Computed values

Calculations on an O atom (bonded to 2 In and 1 Ga; 2.53 Å from the defect) at an O vacancy (charge +2; the missing O was bonded to 1 Ga and 2 Zn; nearest metals Zn at 2.0 Å, Zn at 2.0 Å, Ga at 2.6 Å, Ga at 2.9 Å and In at 3.7 Å) in amorphous InGaZnO4 with HSE06 on r2SCAN geometries (remark: such values missed their lab check; a learned potential made the glass; includes a lasting rearrangement of the glass) yield a ¹⁷O quadrupolar coupling constant C_Q of 4.84 MHz.